First-principles data

Calculations on a (102̄)-oriented surface of La7 O24 Sc8 Th1 in P1̄, #2 with DFT (r2SCAN) yield a surface energy of 1.2 J/m2.

With DFT (r2SCAN), we obtain for the (114) surface of B4AsP3 in I-42m (remark: may be polar) a surface energy of 2.2 J/m2.